Computed values

MFM capacitor at V = 0 (film: Pca21 Hf0.5Zr0.5O2 (001), both electrodes: TiN (111) with Ti termination), 8 cation planes thick, ordered alloy, rock-salt TiN strained to fit the film, abrupt single-domain model, polarization counted from cubic fluorite, with Ti in place of all the outermost cations at its top interface, polarized away from the top interface; r2SCAN+rVV10 (remark: not checked against measurements; the film became distorted at an interface); out-of-plane polarization ratio P_mid-film/P_bulk: 82 %
MFM capacitor at V = 0 (film: Pca21 HfO2 (001), both electrodes: ZrB2 (0001) with B termination), thickness 8 cation planes, AlB2-structured ZrB2 strained in plane to the ferroelectric, atomically sharp interfaces, monodomain, polarization with respect to the cubic fluorite phase; r2SCAN+rVV10 (remark: not checked against measurements); out-of-plane polarization ratio P_mid-film/P_bulk: 118 %
tetragonal BaTiO3(001) film (space group P4mm) between two short-circuited RuO2-terminated SrRuO3(001) electrodes, 17 cation planes with BaO outermost, SrRuO3 (Pm-3m perovskite) strained to the film's in-plane cell, sharp-interface monodomain model; r2SCAN+rVV10 (remark: not checked against measurements); out-of-plane polarization ratio P_mid-film/P_bulk: 62 %
orthorhombic (Pca2_1) Hf0.5Zr0.5O2(001) ferroelectric capacitor with Mo(110) electrodes at zero bias, 8-cation-layer monodomain film, cation-ordered, sharp interfaces, bcc Mo electrodes strained to the film lattice, 1/6 excess O per terminal cation at the top interface, P referenced to cubic fluorite and directed toward the top electrode; r2SCAN+rVV10 (remark: not checked against measurements); out-of-plane polarization ratio P_mid-film/P_bulk: 100 %